Computed values

When a free-standing 2.97 nm thick (111) film of TaC [Fm-3m] (23 atomic layers, both faces Ta-terminated, 300 K, current along [1-21]) is calculated with PBEsol on rescaled r2SCAN geometries (remark: not checked against measurements), the G$_{ball}$/W is 22.0 G₀/nm, the ballistic conductance per unit cross-sectional area is 0.577 ×10¹⁵ S/m², the ballistic conductance per area normalized to the bulk value is 0.517 and the bulk-normalized conductivity (CRTA, same τ as bulk) is 0.334.
We ran RPBE on rescaled r2SCAN geometries on a freestanding 0.62 nm (110) film of CoSi [No. 198] (12 atomic layers, both faces Si-terminated and cut 0.58 Å above the next Co/Si layer, with 3.7 F atoms/nm² adsorbed in an ordered layer on the top face, 300 K, current along [001]) (remark: not checked against measurements; functionals differ widely on its moments) and found that its ballistic electrical conductance per unit width with a rigid -0.2 eV shift of the Fermi level is 2.10 G₀/nm, its ballistic electrical conductance per unit width with a rigid -0.1 eV shift of the Fermi level is 2.40 G₀/nm, its ballistic electrical conductance per unit width with a rigid +0.1 eV shift of the Fermi level is 1.94 G₀/nm and its ballistic electrical conductance per unit width with a rigid +0.2 eV shift of the Fermi level is 2.21 G₀/nm.
We ran PBEsol on rescaled r2SCAN geometries on a freestanding 1.14 nm (001) film of TaP [No. 109] (8 atomic layers, unlike faces with the top one Ta-terminated, with 9 Cl atoms/nm² adsorbed in an ordered layer on the top face, 300 K, current along the more conductive in-plane <100> axis) (remark: not checked against measurements) and found that its G$_{ball}$/W is 6.95 G₀/nm, its ballistic conductance per unit cross-sectional area is 0.475 ×10¹⁵ S/m², its ballistic conductance per area normalized to the bulk value is 9.32 and its bulk-normalized conductivity (CRTA, same τ as bulk) is 7.21.
When a freestanding 1.13 nm (112) film of NbAs [No. 109] (10 atomic layers, unlike faces with the top one Nb-terminated, with 3.2 O atoms/nm² adsorbed in an ordered layer on the top face, 300 K, current along [1-10]) is calculated with PBEsol + non-self-consistent spin-orbit coupling on rescaled r2SCAN geometries (remark: not checked against measurements; functionals differ widely on its moments), the G$_{ball}$/W is 1.76 G₀/nm, the ballistic conductance per unit cross-sectional area is 0.121 ×10¹⁵ S/m², the ballistic conductance per area normalized to the bulk value is 2.32 and the bulk-normalized conductivity (CRTA, same τ as bulk) is 0.721.
When a freestanding 1.12 nm (10$\bar{1}$0) film of MoP [No. 187] (8 atomic layers, unlike faces with the top one P-terminated, with 9.7 O atoms/nm² adsorbed in an ordered layer on the top face, 300 K, current along [0001]) is calculated with RPBE on rescaled r2SCAN geometries (remark: not checked against measurements), the G$_{ball}$/W is 6.64 G₀/nm, the ballistic conductance per unit cross-sectional area is 0.456 ×10¹⁵ S/m², the ballistic conductance per area normalized to the bulk value is 0.620, the bulk-normalized conductivity (CRTA, same τ as bulk) is 0.330 and the fraction of the adsorbate-free film's ballistic conductance along the same lattice direction is 0.787.
When a freestanding 1.12 nm (110) film of W [No. 229] (5 atomic layers, with 7 N atoms/nm² adsorbed in an ordered layer on the top face, 300 K, current along [1-1-1]) is calculated with RPBE on rescaled r2SCAN geometries (remark: not checked against measurements), the G$_{ball}$/W is 11.8 G₀/nm, the ballistic conductance per unit cross-sectional area is 0.809 ×10¹⁵ S/m², the ballistic conductance per area normalized to the bulk value is 0.939, the bulk-normalized conductivity (CRTA, same τ as bulk) is 0.620 and the fraction of the adsorbate-free film's ballistic conductance along the same lattice direction is 0.702.
We ran RPBE on rescaled r2SCAN geometries on a free-standing 1.2 nm thick (11-20) film of Ni2Al3 [P-3m1] (6 atomic layers, 300 K, current along [0001]) (remark: not checked against measurements) and found that its G$_{ball}$/W is 8.82 G₀/nm, its ballistic conductance per unit cross-sectional area is 0.560 ×10¹⁵ S/m², its ballistic conductance per area normalized to the bulk value is 1.25 and its bulk-normalized conductivity (CRTA, same τ as bulk) is 0.996.
When a freestanding 2.9 nm (0001) film of Re [No. 194] (13 atomic layers, 300 K, current along [1-100]) is calculated with PBEsol on rescaled r2SCAN geometries (remark: not checked against measurements; a lower magnetic state may have been missed), the ballistic electrical conductance per unit width with a rigid -0.2 eV shift of the Fermi level is 47.1 G₀/nm, the ballistic electrical conductance per unit width with a rigid -0.1 eV shift of the Fermi level is 44.7 G₀/nm, the ballistic electrical conductance per unit width with a rigid +0.1 eV shift of the Fermi level is 40.5 G₀/nm and the ballistic electrical conductance per unit width with a rigid +0.2 eV shift of the Fermi level is 39.7 G₀/nm.